compound, symmetry, theory, energy of formation [eV/atom]
CaHBr (calcium hydride bromide), #129, optB86b-vdW, -1.44
SrAl2S4 (strontium thioaluminate), #70, r²SCANh, -1.74
Mn5VO8, #2, r²SCAN+U, -2.16
YHfGa6, P4/mmm, rev-vdW-DF2, -0.46
Pd7Zn, #225, r2SCAN meta-GGA, -0.18
ZnIn2SnO6, R3, r2SCAN meta-GGA, -1.77
MgCdGe2P4, #82, r²SCAN+rVV10, -0.27
Au2InGe, Pmmn, r2SCAN meta-GGA, -0.10